DFT results

crystal; case; theory; remark; energy of the +1/0 transition level relative to the valence-band edge of Si0.75Ge0.25 [eV]
Si vacancy near the interface of nitrided SiO2 on Si0.75Ge0.25(110) strained to Si; 2.7 Å into Si0.75Ge0.25 from interface no. 1, site having 2 Ge and 2 Si atoms as bonding partners; TASK; "one site in one model; one charge is only metastable; a nearby site is lower; a lower state of another sort isn't counted; the defect moves or rebonds away from this site; includes a wider rearrangement of the stack; its rebonding leaves an atom further out short of a bond; not converged with the cell's size; the same calculation in HSE06 missed its lab check"; -0.13